Calculated properties

With r2SCAN, we obtain for orthorhombic La₃Au₂Zn₃ (Cmcm) an unscreened Drude plasma frequency ħω_p of 2.82 eV, a lowest of the three principal unscreened plasma energies of 2.51 eV, a lowest plasmon energy of 12.14 eV, a −ε′/ε″ (633 nm) of 0.77, a solar energy absorption of an opaque layer of 35 % and a visible light transmittance of a 10 nm film of 36 %. With HSE06, we obtain for KCd2Zn2P3 (R-3m) a calculated minimum vertical gap between the valence and conduction bands of 1.06 eV and a calculated fundamental gap including spin–orbit effects of 1.05 eV. With r2SCAN+rVV10, we obtain for KGdSiS4 (P21) a Gd quadrupolar coupling constant C_Q (absolute value) of 239 MHz, a highest ν_NQR(Gd) of 135 MHz, an EFG tensor eigenvalue V_zz for Si of -1.13 ×10²¹ V/m² and an asymmetry parameter of the electric field gradient at Si of 0.49. Calculations on CaCoTeO6 (C2) with r2SCAN+U yield a Co-projected spin moment magnitude from a calculation with spin-orbit coupling of 0.91 μB and a total m_s (with SOC) of 1.00 μB per formula unit. With r2SCAN, we obtain for triclinic PZT 75/25 (Pb₄Zr₃TiO₁₂) (P1) an average Bader volume of Pb of 20.8 Å3, an average Bader volume of Zr of 10.1 Å3, an average Bader volume of Ti of 7.1 Å3 and an average Bader volume of O of 13.4 Å3. With r2SCAN, we obtain for orthorhombic Eu(OH)At (Pnma) a CBM effective mass of 0.25 m_0. With r2SCAN, we obtain for La2CoRhN (P4/mmm) an ε_1 at 633 nm of 0.35 and an optical dielectric constant (imaginary part, 633 nm) of 22. With r2SCAN, we obtain for tetragonal LaMg₂PtGa (I4mm) an average volume per atom of 22.1 Å³/atom. With r2SCAN, we obtain for tetragonal Hf₂Pd₉Sn (P4/mmm) an elastic shear modulus of 82.5 GPa, a tensile modulus of 215 GPa, a Poisson's ratio ν of 0.30, a density of 12.5 g/cm³, a bulk modulus of 184 GPa and a universal anisotropy index A^U of 0.26. Calculations on Mn5Cr(PO4)6 (P1) with r2SCAN+U yield a ratio of bulk to shear moduli (K/G) of 2.97, a longitudinal speed of sound of 7.50 km/s, a shear-wave speed c_s of 3.62 km/s, a mean sound velocity v_m of 4.06 km/s, a Debye temperature of 530 K and a lower limit of lattice thermal conductivity of 1.6 W/(m K). With r2SCAN, we obtain for SbO(PO4) (C2/c) a hole effective mass at 31° from the c axis of 3.3 m_0, a hole mass 31° off the bc-plane normal of 4.0 m_0 and a hole eff. mass (b direction) of 12 m_0. Calculations on hexagonal Sc₆IrAs₂ (P-62m) with r2SCAN yield a DOS at E_F with SOC of 0.55 per eV per atom.